We ran B3LYP-D4/C-PCM with no outer waters on aqueous [Ca(C4H4O6)(H2O)5] (dodecahedral, singlet, ligand bound by 2 alcohol OH and 1 carboxyl O, protonated at coordinated alcohol O ×2; ligand, in any protonation state: L-tartrate) and found that its bond length from Ca to the ligand's carboxyl O is 2.409 Å, its shortest bond length from Ca to the ligand's alcohol OH is 2.483 Å, its longest bond length from Ca to the ligand's alcohol OH is 2.625 Å, its shortest bond length from Ca to water is 2.434 Å and its longest bond length from Ca to water is 2.484 Å.